Simulation summary

formula & symmetry & system & method & remark & result \\
\hline
missing oxygen atom in amorphous Ga-Zn oxide with an Ga-to-Zn atomic ratio of 1:1 & - & 162-atom cell, configuration 5 & DD-PBE0 & a learned potential made the glass; not checked against measurements; the highest saddle's energy is only estimated; a lower path may be missing & percolation barrier for migration, referenced to the deepest site, charge +2 1.76 eV \\
rearranged NH$_2$/NH-terminated amorphous Si$_3$N$_4$ after adsorption of 1.7 HCl/nm² & - & A = 1.16 nm² per surface cell & r2SCAN+rVV10 & a rebuilt layer, which a real surface needn't reach; one patch of a glass that a learned potential made & Q$_{Bader}$ (mean) of added H bound to 1 N 0.43 e; mean length of the H-N bonds formed by added H with N coordination number 1 1.012 angstrom \\
amorphous InGaZnO_x (In/Ga/Zn molar ratio 2/3/1) & - & In atom (neighbours O at 2.12, 2.15, 2.17, 2.21 and 2.38 Å; H at 2.08 Å; nearest metal Ga at 2.92 Å; 2.08 Å from the defect) at an O vacancy holding one H (charge 0; as H on metal; the missing O was bonded to 2 In, 1 Ga and 1 Zn; nearest metals In at 1.9 Å, In at 2.0 Å, In at 2.6 Å, In at 2.8 Å and Ga at 3.4 Å) & HSE06 on r2SCAN geometries & a learned potential made the glass; this form is never the stable one in HSE06 & spin-up minus spin-down s-electron count in the atomic PAW sphere 0.001 electrons; on-site p spin magnetisation within the PAW radius 0.000 electrons; d contribution to the atomic spin moment inside the PAW sphere 0.000 electrons \\
decomposition of surface-bound NBN to surface-bound BN and nitrogen adatom on Rh(111) & - & - & harmonic transition-state theory on optB88-vdW//rev-vdW-DF2 & the same calculation in rev-vdW-DF2 missed its lab check on barriers & log10 k$_f$(200 °C) in s⁻¹ 1.6; log10 k$_f$(300 °C) in s⁻¹ 3.6; log10 k$_f$(400 °C) in s⁻¹ 5.0; log10 of the reverse rate constant in s⁻¹ at 300 °C, per site at unit coverages 1.9 \\
V_Ru on hcp Ru(10$\bar{1}$1) & - & in a larger cell of 144 sites, ideal cut, lowest-energy termination & r2SCAN & this method missed its lab check on pure metals' adatoms; may include the magnetism of the slab's underside; uses lower magnetic states in which it wasn't relaxed & migration energy E$_m$ for motion along [010] 1.11 eV; migration energy E$_m$ for motion across [010] 1.47 eV \\
the reaction SiO* → O* + Si* on Si-terminated MnP-type RhSi(011) (axes b < a < c) & - & - & harmonic transition-state theory on r2SCAN+rVV10//rev-vdW-DF2 & the same calculation in rev-vdW-DF2 missed its lab check on barriers & log10 k$_f$(200 °C) in s⁻¹ -1.6; log10 k$_f$(300 °C) in s⁻¹ 1.0; log10 k$_f$(400 °C) in s⁻¹ 2.9; log10 of the reverse rate constant in s⁻¹ at 300 °C, per site at unit coverages 12.3; log10 of the fraction of gas-phase collisions with the surface that lead to reaction at 300 °C 0.0 \\
gas-phase ion-pair formation e⁻ + Hdmpd → (CH3)2CCHCCH2⁺ + CH3⁻ + e⁻ & - & parent molecule: 2,4-dimethyl-1,3-pentadiene & ωB97M-V//ωB97X-D3(BJ) & not checked against measurements & thermochemical reaction threshold ΔE(0 K) 10.12 eV \\
pristine α-Al$_2$O$_3$(0001) & - & C atom (bonded to 3 H and N; one of 3 alike) of intact adsorbed NMe3, θ = 0.73 nm⁻² & HSE06 ΔSCF on r2SCAN+rVV10 geometries & - & E$_B$(C 1s) (adsorbate-free surface E$_{vac}$ = 0, calibrated to one experimental line) 291.45 eV \\
non-crystalline In-Ga oxide of metal composition In:Ga = 1:1 & - & O atom (bonded to 1 In and 3 Ga; 3.21 Å from the defect) at an O vacancy holding one H (charge +1; as H on metal; the missing O was bonded to 1 In and 2 Ga; nearest metals Ga at 1.8 Å, Ga at 2.2 Å, In at 2.5 Å, Ga at 2.8 Å and In at 3.6 Å) & r2SCAN & such values missed their lab check; a learned potential made the glass & ¹⁷O quadrupole coupling C_Q (eQV_zz/h) -2.93 MHz; η (EFG) 0.41 \\
layered hexagonal (held flat) Al0.75Sc0.25N with Be on 4.17% of the cation sites and O on 4.17% of the anion sites & - & stress-free, one quasi-random Al34Sc12Be2N46O2 cell & r2SCAN+rVV10 & - & average volume per cation 21.06 Å3; c-to-a ratio 1.258 \\
m-HfO$_2$ & - & hafnium-vacancy-assisted migration of hafnium-site titanium, path: the lowest for long-range travel along one line, charge -4 & r2SCAN & not checked against measurements & diffusion barrier 2.37 eV \\
Cu(100) surface at 1/4 monolayer nitrogen coverage & - & - & r2SCAN+rVV10 & the added element's arrangement is assumed & d-band center ε$_d$ (top-layer Cu, vs. E$_F$) -2.86 eV \\
O$_3$/Ir(111) & - & - & r2SCAN+rVV10//rev-vdW-DF2 & the same calculation in rev-vdW-DF2 missed its lab check on binding energies; some starts fell apart, so it may be short-lived & harmonic ΔG$_{ads}$ at 200 °C, 10 Pa -1.85 eV; harmonic ΔG$_{ads}$ at 300 °C, 10 Pa -1.60 eV; harmonic ΔG$_{ads}$ at 400 °C, 10 Pa -1.36 eV \\
CHF$_3$ adsorbed on chlorinated rutile TiO$_2$(110) with 2.6 terminal and 2.6 bridging Cl per nm² & - & intact molecule, surface coverage 0.87 nm^-2 & r2SCAN+rVV10 & - & minimum F-Ti distance between adsorbate F and surface Ti 2.36 angstrom; largest C-F bond length change upon adsorption 0.043 angstrom; largest C-H bond length change upon adsorption -0.002 angstrom \\
zinc- and titanium-codoped wurtzite AlN, with 16.7% and 16.7% of cation sites occupied, respectively & - & (0001) film, equibiaxial strain +2%, one SQS realization (Al$_{32}$Zn$_8$Ti$_8$N$_{48}$), single polarization domain & LDA & the same calculation in r2SCAN+rVV10 missed its lab check & effective d$_{33}$ of a film clamped by its substrate, along the film normal 11.45 pm/V \\
lone Ge adatom on free-standing phosphorene-like (puckered) monolayer GeSe & - & - & r2SCAN+rVV10 + spin-orbit coupling & an unsure charge correction; such values missed their lab check & (-1/-2) thermodynamic transition level above the valence band edge 1.75 eV; (-1/-2) thermodynamic transition level below the conduction band edge -0.19 eV; ε(-1/-2) − E$_{vac}$ -3.22 eV \\
gaseous Rh(OH)2 & - & name: dihydroxorhodium & ωB97M-V//ωB97X-D3(BJ) & - & ΔE$_{relax}$ (anion, neutral geometry → anion geometry) -0.19 eV \\
gaseous HCO⁺ & - & singlet, cation of: formyl radical & ωB97X-D3(BJ) & - & C–O distance 1.102 angstrom; C–H distance 1.098 angstrom; H-C-O bond angle 180 degrees \\
orthorhombic CaAg & Cmcm & r2SCAN-optimized geometry with lattice parameters a < c < b & PBEsol & - & Sharvin conductance per unit area through the (111) plane 0.570 ×10¹⁵ S/m² \\
CsCl-type NiAl(110) with one adsorbed O atom per cell & - & 93 Å² surface cell & LAK + Boltzmann transport & the same calculation in r2SCAN missed its lab check on pure metals & surface diffuseness 1 − p (0 = fully specular) 0.517; Δρ·d per surface, thick-film limit, averaged over current directions 7.20 μΩ cm nm; thickness-normalised excess resistivity Δρ·d for one surface of a thick film, current in the [001] direction 5.23 μΩ cm nm; thickness-normalised excess resistivity Δρ·d for one surface of a thick film, current in the [1$\bar{1}$0] direction 9.17 μΩ cm nm; defect cross-section for diffuse scattering 27.0 Å²; increase in ρt over the clean surface, normalized to 1 defect per nm² 3.76 μΩ cm nm \\
tetragonal Al$_3$Nb & I4/mmm & Nb randomly substituted for Al, D0_22 phase, defects on 4% of Al sites, or 3.1 per 100 total sites & PBEsol & - & atomic RMSD from ideal lattice sites 0.04 angstrom; largest principal strain against the perfect crystal at equal volume (in any cell, uncertain by up to 2 points) 0.7 % \\
the gas-phase dissociative electron attachment e⁻ + CHFBrI → CHBrI + F⁻ & - & - & r2SCAN-D4//ωB97X-D3(BJ) & not checked against measurements & thermochemical reaction threshold ΔE(0 K) 1.11 eV \\
monoclinic ZrO$_2$($\bar{1}$11), hydroxylated (4.5 bridging OH per nm²) & - & reaction BuSH → SBu* + H* (by S-H scission; BuSH = butanethiol), 1.33 nm² slab cell, gas phase at 10 Pa & transition-state theory on ωB97M-V//r2SCAN+rVV10 & r2SCAN+rVV10 missed its lab check on sticking probabilities; includes a rearrangement of the surface; the product can fall back, so it assumes a further step that takes 1 s & log10(r$_{net}$ / s⁻¹) per site at 150 °C, competing reactions neglected 0.0; log10(r$_{net}$ / s⁻¹) per site at 250 °C, competing reactions neglected -2.7; log10(r$_{net}$ / s⁻¹) per site at 350 °C, competing reactions neglected -4.5; log10(r$_{net}$ / s⁻¹) per site at 450 °C, competing reactions neglected -5.8 \\
the gas-phase dissociative electron attachment e⁻ + IrO2(OH) → IrO(OH)⁻ + O & - & - & PBE0-D3(BJ)//ωB97X-D3(BJ) & not checked against measurements & thermochemical reaction threshold ΔE(0 K) 2.55 eV \\